compound; space group; case; theory; calculated smallest direct gap [eV]
CdSnO3; -; (0001) film, about 15 Å thick (on the ordered crystal's own axes), with Mg for the outermost Cd; DFT (LDA); 1.728
Ba2LaNbO6; C2/m; (010) surface, 6.1 Å slab; DFT-PBE; 2.286
PbMgSe2; R-3m; (11-20) surface, 8.1 Å slab; WC; 1.904
Li2ZrF6; P-31m; (10-10) surface, 8.6 Å film; DFT-PBEsol; 6.863